Simulation summary

C on O's site in a stack of amorphous Al2O3 between Mo(110) electrodes with 6.2 more O per nm², 0.9 Å from the terminating plane of the electrode at interface 1, local bonding 1 Al + 3 Mo, density per area 8.9×10¹³ cm⁻² by DFT (r2SCAN) (remark: one site in one model; the defect moves or rebonds away from this site; includes another atom's leaving its site) → electrons donated by the defect to the electrode (Bader) -0.37, C–Al bond length, the shortest bond of the C atom 1.88 Å, Bader charge of the C atom -1.82 e
an O vacancy in a stack of monoclinic HfO2(010) between TiN(001) electrodes, 4.2 Å from the electrode's outer plane at interface 2, in the monoclinic HfO2, at a site bonded to 3 Hf, 9.4×10¹³ per cm² by DFT (r2SCAN) (remark: one site in one model; includes another atom's leaving its site) → electrons donated by the defect to the electrode (Bader) 1.03, minimum Hf–Hf separation across the vacancy 3.28 Å
N-for-O substitution in the TaN(001)/a-Al2O3/TaN(001) stack, 2.1 Å from the terminating plane of the electrode at interface 1, local bonding 2 Al + 1 Ta, density per area 8.0×10¹³ cm⁻² by DFT (PBEsol) (remark: one site in one model) → electrons donated by the defect to the electrode (Bader) -0.43, Bader charge of the N atom -2.07 e
oxygen vacancy in TiN(001)/a-Al2O3/TiN(001) stack with 5.2 extra O atoms per nm², within the amorphous Al2O3 layer, d = 3.9 Å from the electrode's outermost plane, interface 1, 3 Al neighbours, 8.6×10¹³ cm^-2 by LAK (remark: one site in one model) → electrons donated by the defect to the electrode (Bader) 0.88
substitutional Y on the Hf site in the TiN(111)/orthorhombic Hf0.5Zr0.5O2/TiN(111) stack with 5.6 extra O atoms per nm², 2.9 Å from the outermost electrode plane at interface 1, site bonded to 7 O, 6.3×10¹³ cm⁻² by LAK (remark: one site in one model) → electrons donated by the defect to the electrode (Bader) -0.39, Bader charge of the Y atom 2.18 e
N_i in the W(110)/a-SiO2/W(110) stack with 1.8 excess O per nm², d = 1.3 Å from the electrode's outermost plane, interface 1, 8.8×10¹³ cm^-2 by DFT (PBEsol) (remark: one site in one model) → electrons donated by the defect to the electrode (Bader) -0.51, Bader charge of the N atom -1.67 e
interstitial hydrogen in an amorphous HfO2 stack between TaN(001) electrodes, distance 7.7 Å to the electrode's outermost atomic plane, interface 1, in the a-HfO2 layer, 8.0×10¹³ cm⁻² by DFT (r2SCAN) (remark: one site in one model) → electrons donated by the defect to the electrode (Bader) -0.06, Bader charge of the H atom -0.52 e, H–Hf bond length, the shortest bond of the H atom 1.93 Å
interstitial O in a stack of monoclinic ZrO2(010) between TiN(001) electrodes, 2.0 Å from the electrode's outer plane at interface 1, 9.2×10¹³ per cm² by LAK (remark: one site in one model; the defect moves or rebonds away from this site) → electrons donated by the defect to the electrode (Bader) -0.76, Bader charge of the O atom -1.38 e
Al on Si's site in a stack of amorphous SiO2 between Mo(110) electrodes with 1.8 more O per nm², 3.2 Å from the electrode's outer plane at interface 1, in the amorphous SiO2, at a site bonded to 4 O, 8.9×10¹³ per cm² by DFT (PBEsol) (remark: one site in one model) → electrons donated by the defect to the electrode (Bader) -0.34, Bader charge of the Al atom 2.52 e
F on O's site in a stack of amorphous HfO2 and amorphous SiO2 between TiN(001) electrodes with 1.7 more O per nm², interface 2 (with the amorphous SiO2), 2.1 Å from the electrode's outermost plane, site with 1 Si + 1 Ti neighbours, 8.6×10¹³ per cm² by LAK (remark: one site in one model) → electrons donated by the defect to the electrode (Bader) 0.47, Bader charge of the F atom -0.90 e
N on O's site in a stack of monoclinic HfO2(001) between Ti3AlC(001) electrodes, 1.7 Å from the terminating plane of the electrode at interface 1, local bonding 2 Hf + 1 Ti, density per area 7.5×10¹³ cm⁻² by DFT (r2SCAN) (remark: one site in one model; the defect moves or rebonds away from this site) → electrons donated by the defect to the electrode (Bader) -0.85, N–Al bond length, the shortest bond of the N atom 1.93 Å, Bader charge of the N atom -2.01 e
O interstitial in a stack of monoclinic HfO2(010) between two W(110) electrodes, d = 1.7 Å from the electrode's outermost plane, interface 1, 9.4×10¹³ cm^-2 by hybrid DFT (HSE06) (remark: one site in one model) → electrons donated by the defect to the electrode (Bader) -0.98, Bader charge of the O atom -1.35 e